Computed values

In3Ga2AlP6 in Cm by HSEsol -> theoretical E_gap 1.5 eV
antifluorite Mg2Sn in Fm-3m by PBEsol -> bulk modulus B 45 GPa [observed: bulk modulus 41.66 GPa (298 K, adiabatic)]
AgCuCl2 in P3m1, at 2 GPa by GFN1-xTB (tight binding) -> atomic volume 23 Å^3/atom
ordered W0.5Mo0.5STe in Cm, (100) biaxial strain, ε∥ = +1.5%, ε⊥ = 0 by r2SCAN -> harmonic mean of the directional hole effective masses 1.185 m_e